Computed values

crystal & symmetry & system & theory & remark & result \\
\hline
lithium tellurite & C2/c & (001) plane strained biaxially by -3.6%, remaining dimensions unchanged & PBE+D3(BJ) & - & elastic strain energy 12.69 meV atom⁻¹; mean in-plane stress (negative in compression) -4.252 GPa \\
Zr$_2$GeSiO$_8$ & I$\bar{4}$ & +1.5% (110) biaxial strain & PET-OMat-S (machine-learned potential) & - & elastic strain energy 5.025 meV atom⁻¹; mean in-plane stress (negative in compression) 5.026 GPa \\
MoSSe & P$\bar{6}$m2 & -0.8% strain applied along the [1$\bar{1}$00] axis & CHGNet 0.3.0+D3(BJ) (machine-learned potential) & - & elastic strain energy 0.437 meV atom⁻¹; σ (uniaxial, tension positive) -0.965 GPa \\
NbO2 & - & sheet, +1% biaxial strain in its plane & PET-OMAD-S (machine-learned potential) & - & elastic strain energy 3.969 meV atom⁻¹; avg. in-plane σ$_{2D}$ (tension > 0) 2.515 N/m \\
In5P3Sb2 & Cm & +2.4% biaxial strain in the (001) plane & r²SCAN+rVV10 & - & elastic strain energy 9.263 meV atom⁻¹; mean in-plane stress (negative in compression) 2.128 GPa \\
Zn$_3$CdS$_3$Se & R3m & -1.5% [0001] uniaxial strain, lateral dimensions fixed & PBEsol & - & elastic strain energy 2.077 meV atom⁻¹; σ (uniaxial, tension positive) -1.832 GPa \\
trigonal Te & P3121 & -1.5% biaxial strain in the (0001) plane & LDA & - & elastic strain energy 2.195 meV atom⁻¹; mean in-plane stress (negative in compression) -0.756 GPa \\
Al$_3$GaP$_3$As & Cm & +1% (001) biaxial strain & PET-MAD-S 1.6+D3(BJ) (machine-learned potential) & - & elastic strain energy 1.814 meV atom⁻¹; mean in-plane stress (negative in compression) 1.383 GPa \\
potassium magnesium hydride & Pm$\bar{3}$m & -0.75% (001) biaxial strain & r2SCAN & - & elastic strain energy 0.478 meV atom⁻¹; mean in-plane stress (negative in compression) -0.642 GPa \\
SnSi$_3$ & P3m1 & -1.6% strain applied along the [11$\bar{2}$0] axis & LDA & - & elastic strain energy 2.231 meV atom⁻¹; σ (uniaxial, tension positive) -2.066 GPa \\
Si3Ge2Sn & P3m1 & +2.4% biaxial strain in the (10-10) plane & SevenNet-0 (machine-learned potential) & - & elastic strain energy 8.391 meV atom⁻¹; mean in-plane stress (negative in compression) 2.342 GPa \\
Zn$_5$CdS$_5$Se & P3m1 & -1% (11$\bar{2}$0) biaxial strain & Stillinger-Weber (force field) & - & elastic strain energy 1.842 meV atom⁻¹; mean in-plane stress (negative in compression) -1.428 GPa \\
TiSrGeO$_5$ & P2$_1$/c & -2.4% (001) biaxial strain & MACE-MPA-0+D3(BJ) (machine-learned potential) & - & elastic strain energy 10.86 meV atom⁻¹; mean in-plane stress (negative in compression) -5.812 GPa \\
yttrium tantalate & P2$_1$ & +2.4% (001) biaxial strain & PBEsol & - & elastic strain energy 14.22 meV atom⁻¹; mean in-plane stress (negative in compression) 8.159 GPa \\
Hf2ZrTi2N5 & Imm2 & +0.8% biaxial strain in the (100) plane & MACE-MPA-0 (machine-learned potential) & - & elastic strain energy 2.026 meV atom⁻¹; mean in-plane stress (negative in compression) 3.625 GPa \\
Ru$_2$BiTiO$_6$ & R3 & +1% (11$\bar{2}$0) biaxial strain & MACE-MPA-0 (machine-learned potential) & - & elastic strain energy 0.684 meV atom⁻¹; mean in-plane stress (negative in compression) 0.970 GPa \\
HfSi2O6 & C2 & +1.6% biaxial strain in the (001) plane & PET-OMAD-S (machine-learned potential) & - & elastic strain energy 1.512 meV atom⁻¹; mean in-plane stress (negative in compression) 1.002 GPa \\
VWO$_4$ & Cmmm & +1% [010] uniaxial strain, lateral dimensions fixed & PET-OMat-S (machine-learned potential) & doubtful: it relaxed to a cell whose proportions differ from the given one's by over 8% & elastic strain energy 1.299 meV atom⁻¹; σ (uniaxial, tension positive) 3.577 GPa \\
GeSi$_3$O$_8$ & Immm & (001) plane strained biaxially by +1.5%, remaining dimensions unchanged & PBE & - & elastic strain energy 8.695 meV atom⁻¹; mean in-plane stress (negative in compression) 10.38 GPa \\
Hf2TiNiSi4 & Pm & +5.4% shear strain between [100] and [010] & PET-MAD-S 1.6 (machine-learned potential) & - & elastic strain energy 13.20 meV atom⁻¹; shear stress τ 5.005 GPa \\
AlGa$_3$In$_2$As$_6$ & Cm & +1% strain applied along the [100] axis & PET-OMat-S (machine-learned potential) & - & elastic strain energy 0.768 meV atom⁻¹; σ (uniaxial, tension positive) 0.969 GPa \\
Cd4ZnSeS4 & Cm & -1.2% uniaxial strain along [010] & BLYP & - & elastic strain energy 0.660 meV atom⁻¹; σ (uniaxial, tension positive) -0.678 GPa \\
tetragonal PbTiO3 & P4mm & +3% uniaxial strain along [110] & LDA & - & elastic strain energy 7.600 meV atom⁻¹; σ (uniaxial, tension positive) 6.841 GPa \\
AlInSb$_2$ & R3m & applied [11$\bar{2}$0]–[0001] shear of +4.5% & PET-OMat-S (machine-learned potential) & - & elastic strain energy 4.109 meV atom⁻¹; shear stress τ 0.875 GPa \\
GaAl$_4$InN$_6$ & P3m1 & +3% (10$\bar{1}$0) biaxial strain & PET-OMAD-S (machine-learned potential) & - & elastic strain energy 21.89 meV atom⁻¹; mean in-plane stress (negative in compression) 9.980 GPa \\
SnGeSi2O8 & Pmmm & +0.75% shear strain between [100] and [001] & SevenNet-0 (machine-learned potential) & - & elastic strain energy 0.165 meV atom⁻¹; shear stress τ 0.735 GPa \\
hafnium titanate & P$\bar{4}$2$_1$m & -1% strain applied along the [100] axis & PET-OMAD-S (machine-learned potential) & - & elastic strain energy 0.298 meV atom⁻¹; σ (uniaxial, tension positive) -1.049 GPa \\
C15 ScAl2 & Fd-3m & -1.5% uniaxial strain along [111] & PET-OMAD-S (machine-learned potential) & - & elastic strain energy 1.833 meV atom⁻¹; σ (uniaxial, tension positive) -2.237 GPa \\
GaYBa$_2$S$_5$ & Cmc2$_1$ & -1% (010) biaxial strain & MACE-MPA-0+D3(BJ) (machine-learned potential) & - & elastic strain energy 1.218 meV atom⁻¹; mean in-plane stress (negative in compression) -0.730 GPa \\
wurtzite gallium antimonide & P6$_3$mc & (10$\bar{1}$0) plane strained biaxially by -3%, remaining dimensions unchanged & r2SCAN & - & elastic strain energy 23.97 meV atom⁻¹; mean in-plane stress (negative in compression) -4.689 GPa \\
Sn$_2$Mn$_3$V$_3$ & Amm2 & +0.8% (001) biaxial strain & SevenNet-l3i5 (machine-learned potential) & - & elastic strain energy 1.056 meV atom⁻¹; mean in-plane stress (negative in compression) 1.454 GPa \\
Cd$_6$S$_3$SeTe$_2$ & P3m1 & +1.5% [11$\bar{2}$0] uniaxial strain, lateral dimensions fixed & PET-OMAD-S (machine-learned potential) & - & elastic strain energy 1.346 meV atom⁻¹; σ (uniaxial, tension positive) 1.020 GPa \\